First-principles data

We ran HSE06 ΔSCF on r2SCAN+rVV10 geometries on a Zn atom (bonded to 2 C, and to O and Zn of the surface) of intact adsorbed ZnEt2 on bare amorphous InGaZnO4 (coverage 0.86 per nm²) (remark: its lab check passed, but had no case like this; one small patch, and a learned potential made the glass; at best metastable, as a reacted form is lower) and found that its core-level Zn 2p3/2 binding-energy shift (relative to the substrate's own line) is 0.75 eV. When a surface Zn atom (bonded to 5 O; 1.2 Å below the adsorbate-free surface's top heavy atom; one of 2 alike) beside reacted EtSH (split into C2H5S (on Zn) and H (on O)) on hydroxylated w-ZnO(0001) with a bridging OH coverage of 5.6 nm⁻² (coverage 0.92 per nm²) is calculated with HSE06 ΔSCF on r2SCAN+rVV10 geometries (remark: its lab check passed, but had no case like this; the slab has an unscreened polarization field; the slab's own field lowers the top's lines by roughly 0.2 eV against the substrate's; other products may be lower), the core-level Zn 2p3/2 binding-energy shift (relative to the substrate's own line) is 0.23 eV.